Simulation summary

non-crystalline InGaZnO4, O atom (bonded to 2 In, 1 Ga and 1 Zn; 2.52 Å from the defect) at an O vacancy holding one H (charge +1; as H on metal; the missing O was bonded to 2 In, 1 Ga and 1 Zn; nearest metals Ga at 2.0 Å, In at 2.3 Å, Zn at 2.3 Å, In at 2.4 Å and Zn at 3.3 Å) | HSE06 on r2SCAN geometries (remark: such values missed their lab check; a learned potential made the glass) | ¹⁷O quadrupolar coupling constant C_Q 1.96 MHz
SiH3(NiPr2) adsorbed on α-cristobalite SiO2(101) with 4.9 single silanols per nm², coverage 0.61 per nm², intact | rev-vdW-DF2//r2SCAN+rVV10 (remark: the same calculation in r2SCAN+rVV10 missed its lab check) | binding energy to the surface (negative if bound) -0.71 eV